RPBE//rev-vdW-DF2 gives the dissociation step *SiCl₂(CH₃)₂ → *SiCl₂CH₃ + *CH₃ on the (0001) facet of Ru (remark: the path may rise further; only an estimate, as no saddle converged; further bonds break past the saddle; the reactant is unbound in this method, so this means little) a forward activation barrier from the adsorbed reactant of 0.38 eV.
r²SCAN+rVV10//rev-vdW-DF2 gives the reaction Ti(CH3CH(CH2)CH3)(N(CH3)2)2Cl* → Ti(CH3C(CH2)CH3)(N(CH3)2)2Cl* + H* on Al-terminated Al3Ti(110) (remark: the same calculation in rev-vdW-DF2 missed its lab check; may include the slab's own magnetism; further bonds break past the saddle) a forward activation barrier from the adsorbed reactant of 1.16 eV.
optB88-vdW//rev-vdW-DF2 gives the surface reaction SiCl₂CH₃_ads → CH₃_ads + SiCl₂_ads on NiSi₂(111), Si termination (remark: the same calculation in rev-vdW-DF2 missed its lab check) a forward activation barrier from the adsorbed reactant of 1.81 eV.
optB88-vdW//rev-vdW-DF2 predicts that the reaction HCHO* → CH2* + O* on Si-terminated MnP-type RhSi(011) (axes b < a < c) (remark: the same calculation in rev-vdW-DF2 missed its lab check) has a forward activation barrier from the adsorbed reactant of 1.15 eV and a transition-state energy referenced to the vapour-phase reactant of -0.47 eV.